First-principles data

hydroxylated α-cristobalite SiO2(101) (single silanols, 4.9 OH/nm²), band of the O-H stretch of weakly hydrogen-bonded OH bonded to Hf and Si (one mode per cell) at the reacting site after the step Al-O-H* + HfCl4 → Al-O-HfCl3* + HCl (earlier: AlMe3 monomer binds at O-H and loses Me as CH4, then H2O replaces the grafted group's Me with OH, releasing CH4 (twice)), 1.6 nm² supercell by r²SCAN+rVV10 (remark: such values missed their lab check in r2SCAN+rVV10; the product may have lower forms; rough for a hydrogen-bonded group) => anharmonic wavenumber (Morse estimate) 3282 cm-1
H2S/zb-ZnS(110) (one molecule per top-layer Zn, 1/3 dissociated into SH and H), band of the less bonded S-H stretch of hydrogen-bonded SH2 bonded to Zn (2 modes per cell) at the reacting site before the step S-H* + MoO2Cl2 → S-MoO2Cl* + HCl, 1.2 nm² supercell by r²SCAN+rVV10 (remark: rough for a hydrogen-bonded group) => anharmonic wavenumber (Morse estimate) 2307 cm-1
hydroxylated (0001) surface of α-Al2O3 at a bridging OH coverage of 15.3 nm⁻², band of the O-H stretch of hydrogen-bonded OH bonded to two Al and Ru (the lower in wavenumber of 2 such; one mode per cell) at the reacting site after the step O-H* + Ru(EtCp)2 → O-Ru(EtCp)* + EtCpH, 1.4 nm² supercell by r²SCAN+rVV10 (remark: such values missed their lab check in r2SCAN+rVV10; the product may have lower forms; rough for a hydrogen-bonded group) => anharmonic wavenumber (Morse estimate) 3292 cm-1